An O atom (bonded to 1 In, 1 Ga and 2 Zn at 1.96 to 2.23 Å) in amorphous In-Ga-Zn-O (In:Ga:Zn = 4:1:1) (defect-free quenched configuration #3) was studied in HSE06 on r2SCAN geometries (remark: such values missed their lab check; a learned potential made the glass; the sign means little, as η is near 1), where its ¹⁷O C_Q equals 2.09 MHz.

An O atom (bonded to 1 In, 1 Ga and 1 Zn; 2.74 Å from the defect) at an O vacancy holding one H (charge +1; as H on metal; the missing O was bonded to 2 In and 1 Ga; nearest metals In at 2.1 Å, In at 2.1 Å, Ga at 2.8 Å, Zn at 3.7 Å and Ga at 3.9 Å) in amorphous In-Ga-Zn-O (In:Ga:Zn = 2:1:1) was studied in DFT (r2SCAN) (remark: such values missed their lab check; a learned potential made the glass; includes a lasting rearrangement of the glass), where its ¹⁷O C_Q equals 5.19 MHz and its EFG tensor asymmetry equals 0.37.

Within DFT (r2SCAN), an O atom (of a hydroxyl; neighbours Zn at 2.09 Å (which has 4 O), In at 2.18 Å (5 O), In at 2.23 Å (5 O); H at 1.027 Å; 1.03 Å from the defect) at interstitial H (charge +1; as a hydroxyl; nearest metals In at 2.4 Å, In at 2.6 Å, Zn at 2.8 Å, Zn at 2.8 Å and Ga at 2.8 Å) in a-InGaZnO$_{4}$ (cooling rate 270 K/ps) (remark: such values missed their lab check; a learned potential made the glass; the sign means little, as η is near 1) is found to have a ¹⁷O C_Q of 3.33 MHz and an EFG tensor asymmetry of 0.84.

An O atom (bonded to 1 In and 3 Zn; 3.35 Å from the defect) at an O vacancy holding one H (charge -1; as H on metal; the missing O was bonded to 1 In, 2 Ga and 1 Zn; nearest metals Ga at 1.3 Å, In at 1.7 Å, Zn at 2.7 Å, Ga at 3.1 Å and Zn at 3.3 Å) in amorphous In-Ga-Zn-O (In:Ga:Zn = 2:1:3) was studied in DFT (r2SCAN) (remark: such values missed their lab check; a learned potential made the glass; metals trap two of the electrons, and in HSE06 such forms are almost never as stable as charge +1), where its ¹⁷O C_Q equals -3.24 MHz and its EFG tensor asymmetry equals 0.51.

An O atom (neighbours Ga at 1.88 Å (which has 4 O), Ga at 1.89 Å (4 O), Ga at 1.95 Å (5 O); 1.97 Å from the defect) at an O vacancy (charge +2; the missing O was bonded to 2 Ga; nearest metals Ga at 2.4 Å, Ga at 2.7 Å, Ga at 3.0 Å, Ga at 3.3 Å and Ga at 3.5 Å) in amorphous-phase Ga$_{2}$O$_{3}$ was studied in DFT (r2SCAN) (remark: such values missed their lab check; a learned potential made the glass), where its ¹⁷O C_Q equals 6.24 MHz and its EFG tensor asymmetry equals 0.42.

Within DFT (r2SCAN), an O atom (bonded to 2 In and 2 Zn at 2.09 to 2.13 Å) in non-crystalline In-Zn oxide of metal composition In:Zn = 1:1 (defect-free quenched configuration #3) (remark: such values missed their lab check; a learned potential made the glass) is found to have a ¹⁷O C_Q of 3.22 MHz and an EFG tensor asymmetry of 0.56.

Within HSE06 on r2SCAN geometries, an O atom (bonded to 1 In, 1 Ga and 1 Zn; 3.46 Å from the defect) at interstitial H (charge -1; as a hydroxyl; nearest metals Zn at 2.5 Å, Ga at 2.6 Å, In at 2.8 Å, In at 2.9 Å and In at 3.0 Å) in amorphous In-Ga-Zn-O (In:Ga:Zn = 2:3:1) (remark: such values missed their lab check; a learned potential made the glass; metals trap two of the electrons, and in HSE06 such forms are almost never as stable as charge +1; includes a lasting rearrangement of the glass) is found to have a ¹⁷O C_Q of 5.94 MHz.

An O atom (bonded to 1 In and 2 Zn; 3.36 Å from the defect) at an O vacancy (charge 0; the missing O was bonded to 1 In, 1 Ga and 1 Zn; nearest metals In at 1.1 Å, Zn at 1.8 Å, Ga at 2.9 Å, Zn at 3.1 Å and Zn at 3.3 Å) in amorphous In-Ga-Zn-O (In:Ga:Zn = 1:1:4) was studied in LAK on r2SCAN geometries (remark: such values missed their lab check; a learned potential made the glass), where its ¹⁷O C_Q equals 3.77 MHz.

An O atom (bonded to 4 In; 3.02 Å from the defect) at an O vacancy holding one H (charge +1; as H on metal; the missing O was bonded to 3 In; nearest metals In at 1.9 Å, In at 2.0 Å, In at 2.9 Å, In at 3.6 Å and In at 3.7 Å) in amorphous In2O3 was studied in HSE06 on r2SCAN geometries (remark: such values missed their lab check; a learned potential made the glass), where its ¹⁷O C_Q equals 3.03 MHz.

An O atom (bonded to 1 Ga and 2 Zn; 3.81 Å from the defect) at interstitial H (charge +1; as a hydroxyl; nearest metals Ga at 2.4 Å, Zn at 2.6 Å, Zn at 2.8 Å, Ga at 2.8 Å and In at 3.0 Å) in amorphous In-Ga-Zn oxide (In:Ga:Zn = 1:1:2) was studied in DFT (r2SCAN) (remark: such values missed their lab check; a learned potential made the glass), where its ¹⁷O C_Q equals 6.21 MHz and its EFG tensor asymmetry equals 0.76.

Within DFT (r2SCAN), an O atom (neighbours Ga at 1.83 Å (which has 5 O), Zn at 1.83 Å (4 O), Ga at 1.85 Å (4 O); 2.98 Å from the defect) at an O vacancy holding one H (charge +1; as H on metal; the missing O was bonded to 3 Ga; nearest metals Ga at 1.9 Å, Ga at 2.4 Å, Ga at 2.6 Å, Ga at 3.0 Å and Zn at 3.3 Å) in non-crystalline Ga-Zn oxide of metal composition Ga:Zn = 2:1 (remark: such values missed their lab check; a learned potential made the glass; includes a lasting rearrangement of the glass) is found to have a ¹⁷O C_Q of 6.46 MHz and an EFG tensor asymmetry of 0.07.

Within HSE06 on r2SCAN geometries, an O atom (bonded to 2 Ga and 1 Zn; 3.78 Å from the defect) at an O vacancy holding two H (charge +2; as one H on metal and a hydroxyl; the missing O was bonded to 1 Ga and 3 Zn; nearest metals Ga at 1.7 Å, Zn at 2.0 Å, Zn at 2.1 Å, Zn at 2.4 Å and Ga at 3.3 Å) in amorphous In-Ga-Zn oxide (In:Ga:Zn = 1:3:6) (remark: such values missed their lab check; a learned potential made the glass; includes a lasting rearrangement of the glass; the sign means little, as η is near 1) is found to have a ¹⁷O C_Q of -4.90 MHz.

Within LAK on r2SCAN geometries, an O atom (bonded to 3 Ga; 2.49 Å from the defect) at interstitial H (charge -1; as a hydroxyl; nearest metals Ga at 2.5 Å, Ga at 2.6 Å, Ga at 2.9 Å, Ga at 3.0 Å and Zn at 3.2 Å) in amorphous In-Ga-Zn-O (In:Ga:Zn = 1:2:1) (remark: such values missed their lab check; a learned potential made the glass; metals trap two of the electrons, and in HSE06 such forms are almost never as stable as charge +1) is found to have a ¹⁷O C_Q of 4.80 MHz.

An O atom (bonded to 2 In and 1 Zn; to 2 In and 2 Zn without the defect; 2.28 Å from the defect) at an O vacancy holding one H (charge +1; as H on metal; the missing O was bonded to 1 In, 1 Ga and 1 Zn; nearest metals Zn at 1.8 Å, Ga at 2.0 Å, In at 2.7 Å, Zn at 3.3 Å and Zn at 3.4 Å) in amorphous In-Ga-Zn-O (In:Ga:Zn = 5:1:6) was studied in LAK on r2SCAN geometries (remark: such values missed their lab check; a learned potential made the glass), where its ¹⁷O C_Q equals 4.71 MHz.

Within HSE06 on r2SCAN geometries, an O atom (bonded to 1 In and 3 Zn; 3.44 Å from the defect) at interstitial H (charge -1; as a hydroxyl; nearest metals Zn at 2.2 Å, Zn at 2.3 Å, Zn at 2.4 Å, Zn at 2.6 Å and In at 2.8 Å) in amorphous In-Zn oxide (In:Zn = 1:3) (remark: such values missed their lab check; a learned potential made the glass; it may ionize in a larger cell; metals trap two of the electrons, and in HSE06 such forms are almost never as stable as charge +1) is found to have a ¹⁷O C_Q of 2.75 MHz.

An O atom (bonded to 1 In and 3 Zn at 1.95 to 2.20 Å) in amorphous In-Ga-Zn oxide (In:Ga:Zn = 2:1:2) (defect-free, quenched sample 3) was studied in LAK on r2SCAN geometries (remark: such values missed their lab check; a learned potential made the glass; the sign means little, as η is near 1), where its ¹⁷O C_Q equals 1.87 MHz.

Within HSE06 on r2SCAN geometries, an O atom (bonded to 1 In, 1 Ga and 1 Zn; 3.30 Å from the defect) at an O vacancy (charge 0; the missing O was bonded to 2 In and 2 Zn; nearest metals In at 1.7 Å, Zn at 2.1 Å, In at 2.2 Å, Zn at 2.6 Å and Ga at 3.2 Å) in amorphous In-Ga-Zn-O (In:Ga:Zn = 3:1:1) (remark: such values missed their lab check; a learned potential made the glass) is found to have a ¹⁷O C_Q of 4.79 MHz.

An O atom (neighbours Ga at 1.90 Å (which has 4 O), Zn at 1.97 Å (3 O), Zn at 2.05 Å (4 O), Zn at 2.13 Å (4 O); 3.48 Å from the defect) at interstitial H (charge -1; as H on metal; nearest metals Zn at 1.7 Å, Zn at 1.9 Å, Zn at 2.3 Å, Zn at 2.8 Å and Zn at 3.0 Å) in amorphous Ga-Zn oxide (Ga:Zn = 1:1) was studied in DFT (r2SCAN) (remark: such values missed their lab check; a learned potential made the glass; usually not the lowest form at this charge; includes a lasting rearrangement of the glass), where its ¹⁷O C_Q equals 2.00 MHz and its EFG tensor asymmetry equals 0.64.

Within LAK on r2SCAN geometries, an O atom (bonded to 4 In; 3.72 Å from the defect) at interstitial H (charge -1; as H on metal; nearest metals In at 1.8 Å, In at 1.9 Å, Zn at 2.9 Å, In at 3.0 Å and Zn at 3.4 Å) in non-crystalline In-Zn oxide of metal composition In:Zn = 2:1 (remark: such values missed their lab check; a learned potential made the glass; usually not the lowest form at this charge) is found to have a ¹⁷O C_Q of -2.32 MHz.

An O atom (bonded to 3 In and 1 Ga; 3.72 Å from the defect) at interstitial H (charge -1; as a hydroxyl; nearest metals In at 2.5 Å, In at 2.7 Å, In at 2.7 Å, In at 2.7 Å and In at 2.8 Å) in non-crystalline In-Ga oxide of metal composition In:Ga = 3:1 was studied in HSE06 on r2SCAN geometries (remark: such values missed their lab check; a learned potential made the glass; it may ionize in a larger cell; metals trap two of the electrons, and in HSE06 such forms are almost never as stable as charge +1), where its ¹⁷O C_Q equals 2.52 MHz.

An O atom (bonded to 3 Ga at 1.88 to 1.95 Å) in amorphous In-Ga-Zn-O (In:Ga:Zn = 2:2:1) (defect-free quenched configuration #7) was studied in HSE06 on r2SCAN geometries (remark: such values missed their lab check; a learned potential made the glass), where its ¹⁷O C_Q equals 6.41 MHz.

Within r2SCAN with semicore states, an O atom (bonded to 4 In at 2.09 to 2.38 Å) in amorphous In-Ga-Zn oxide (In:Ga:Zn = 10:1:1) (defect-free, quenched sample 4) (remark: such values missed their lab check; a learned potential made the glass) is found to have a ¹⁷O C_Q of -1.39 MHz.

An O atom (bonded to 4 In; 3.27 Å from the defect) at an O vacancy (charge +2; the missing O was bonded to 2 In, 1 Ga and 1 Zn; nearest metals Zn at 2.5 Å, In at 2.8 Å, Ga at 2.8 Å, In at 3.3 Å and In at 3.5 Å) in amorphous In-Ga-Zn oxide (In:Ga:Zn = 3:2:1) was studied in DFT (r2SCAN) (remark: such values missed their lab check; a learned potential made the glass; includes a lasting rearrangement of the glass), where its ¹⁷O C_Q equals 2.18 MHz and its EFG tensor asymmetry equals 0.74.

Within LAK on r2SCAN geometries, an O atom (of a hydroxyl; neighbours Zn at 1.98 Å (which has 3 O), Zn at 2.05 Å (5 O), Ga at 2.26 Å (4 O); H at 1.033 Å; 1.03 Å from the defect) at interstitial H (charge -1; as a hydroxyl; nearest metals Zn at 2.3 Å, Zn at 2.4 Å, Ga at 2.6 Å, Ga at 2.6 Å and Ga at 2.9 Å) in non-crystalline Ga-Zn oxide of metal composition Ga:Zn = 1:2 (remark: such values missed their lab check; a learned potential made the glass; metals trap two of the electrons, and in HSE06 such forms are almost never as stable as charge +1) is found to have a ¹⁷O C_Q of 3.00 MHz and an EFG tensor asymmetry of 0.48.

An O atom (bonded to 2 In, 1 Ga and 1 Zn at 1.87 to 2.45 Å) in amorphous In-Ga-Zn oxide (In:Ga:Zn = 3:1:2) (defect-free, quenched sample 7) was studied in r2SCAN with semicore states (remark: such values missed their lab check; a learned potential made the glass), where its ¹⁷O C_Q equals -2.98 MHz.

Within HSE06 on r2SCAN geometries, an O atom (bonded to 2 In and 2 Zn; 3.51 Å from the defect) at interstitial H (charge -1; as a hydroxyl; nearest metals Ga at 2.4 Å, Ga at 2.5 Å, In at 2.6 Å, Zn at 3.0 Å and In at 3.1 Å) in amorphous In-Ga-Zn oxide (In:Ga:Zn = 5:1:3) (remark: such values missed their lab check; a learned potential made the glass; it may ionize in a larger cell; metals trap two of the electrons, and in HSE06 such forms are almost never as stable as charge +1; includes a lasting rearrangement of the glass) is found to have a ¹⁷O C_Q of 3.90 MHz.

Within DFT (r2SCAN), an O atom (neighbours Zn at 1.92 Å (which has 4 O), In at 2.02 Å (4 O), In at 2.05 Å (5 O); 2.64 Å from the defect) at an O vacancy holding one H (charge +1; as H on metal; the missing O was bonded to 3 In and 1 Zn; nearest metals Zn at 2.1 Å, In at 2.1 Å, In at 2.6 Å, In at 3.1 Å and In at 3.2 Å) in non-crystalline In-Zn oxide of metal composition In:Zn = 1:2 (remark: such values missed their lab check; a learned potential made the glass) is found to have a ¹⁷O C_Q of 5.20 MHz and an EFG tensor asymmetry of 0.18.